Simulation summary

WMoSe2Te2 (P3m1), +2.25% biaxial strain in the (0001) plane, other dimensions held by rVV10 → nearest-neighbor distance averaged over all atoms 2.676 Å, shortest Mo–X distance (X in the first shell) 2.618 Å, first-shell Mo bond distance (max.) 2.758 Å
monoclinic Cd3TeO6, +2% biaxial strain in the (001) plane, other dimensions held by PBEsol → nearest-neighbor distance averaged over all atoms 2.055 Å, shortest O–X distance (X in the first shell) 1.953 Å, first-shell O bond distance (max.) 1.977 Å
GeSiO4 (No. 20) by PBE (remark: doubtful) → nearest-neighbor distance averaged over all atoms 1.655 Å
orthorhombic NiBiO3 (No. 62), +3% biaxial strain in the (001) plane, other dimensions held by LDA → nearest-neighbor distance averaged over all atoms 2.040 Å, shortest Bi–X distance (X in the first shell) 2.325 Å, first-shell Bi bond distance (max.) 2.601 Å
VSnSe4 (P-3m1), +2% uniaxial strain along [11-20], other dimensions held by PBE+D3(BJ) → nearest-neighbor distance averaged over all atoms 2.610 Å, shortest V–X distance (X in the first shell) 2.532 Å, first-shell V bond distance (max.) 2.562 Å
Pb2ZrRuO6 (Fm-3m), on the lattice of Ba2ZrRuO6 by PBEsol → nearest-neighbor distance averaged over all atoms 2.171 Å, ⟨d⟩ from the Pb site to its 12 NNs 2.879 Å
VTaO5 (No. 107), on the lattice of TaNbO5 by PBEsol → nearest-neighbor distance averaged over all atoms 1.866 Å, ⟨d⟩ from the V site to its 5 NNs 1.857 Å
Ge3SiO8 (No. 5), +2% biaxial strain in the (001) plane, other dimensions held by r²SCAN → nearest-neighbor distance averaged over all atoms 1.693 Å, shortest Si–X distance (X in the first shell) 1.622 Å, first-shell Si bond distance (max.) 1.622 Å
Cr2MgO4 (No. 227), -2.4% uniaxial strain along [111], other dimensions held by PBEsol (remark: not the ground state) → nearest-neighbor distance averaged over all atoms 1.958 Å, shortest Mg–X distance (X in the first shell) 1.943 Å, first-shell Mg bond distance (max.) 1.957 Å
SnSi4Ge5 (No. 8), -3% uniaxial strain along [001], other dimensions held by r²SCAN → nearest-neighbor distance averaged over all atoms 2.382 Å, shortest Si–X distance (X in the first shell) 2.345 Å, first-shell Si bond distance (max.) 2.409 Å
In (I4/mmm), +3% biaxial strain in the (001) plane, other dimensions held by PBE → nearest-neighbor distance averaged over all atoms 3.415 Å
CdMgO2 (No. 156), on the lattice of MgZnO2 by r²SCAN → nearest-neighbor distance averaged over all atoms 1.914 Å, ⟨d⟩ from the Cd site to its 4 NNs 2.064 Å
SnBi2CdS6, free-standing 2D crystal by PBEsol → nearest-neighbor distance averaged over all atoms 2.553 Å, thickness d from the bottommost to the topmost atom 4.404 Å, length of lattice vector a 6.553 Å, ⟨d⟩ from the Bi site to its 4 NNs 2.755 Å
ReSnS4, free-standing 2D crystal by PBE → nearest-neighbor distance averaged over all atoms 2.436 Å, thickness d from the bottommost to the topmost atom 3.151 Å, length of lattice vector a 3.320 Å, lattice parameter b 6.286 Å, ⟨d⟩ from the Re site to its 6 NNs 2.404 Å
W6TaTi (No. 47), +1.6% biaxial strain in the (001) plane, other dimensions held by r²SCAN → nearest-neighbor distance averaged over all atoms 2.776 Å, shortest W–X distance (X in the first shell) 2.766 Å, first-shell W bond distance (max.) 2.809 Å
Ti4SSe7, free-standing 2D crystal by PBE → nearest-neighbor distance averaged over all atoms 2.523 Å, thickness d from the bottommost to the topmost atom 3.151 Å, length of lattice vector a 3.524 Å, lattice parameter b 12.17 Å, ⟨d⟩ from the Ti site to its 6 NNs 2.547 Å